First-principles data

r²SCAN run on low-density amorphous structure of InGaZnO4 at 5.24 grams per cubic centimetre, O atom (bonded to 1 In and 2 Ga; 2.84 Å from the defect) at interstitial H (charge -1; as H on metal; nearest metals Ga at 1.6 Å, Ga at 2.5 Å, In at 2.7 Å, Ga at 3.2 Å and Ga at 3.8 Å) (remark: not checked against measurements; a learned potential made the glass; usually not the lowest form at this charge; without the cell's charged background, about 0.2 eV higher per unit of positive charge; with the core hole its sign may differ) finished: initial-state O 1s binding-energy shift (relative to its element's mean in the defect-free film) = 0.41 eV, initial-state O 1s binding-energy shift (relative to the same atom without the defect) = 0.01 eV